Calculated properties

Task: estimate the HSEsol result for Ba2ZrS4 (I4/mmm).
Answer: cell volume per atom 27.1 Å^3/atom

Q: What does r2SCAN+U give for Co2MnO4 (Imma)?
A: The cell volume per atom is 10.1 Å^3/atom.

Q: What does r2SCAN+U give for NiTiMoO6 (Pna21)?
A: The cell volume per atom is 10.7 Å^3/atom.

Task: estimate the r²SCAN result for SmMn2Ge2 (P21/m).
Answer: cell volume per atom 19.0 Å^3/atom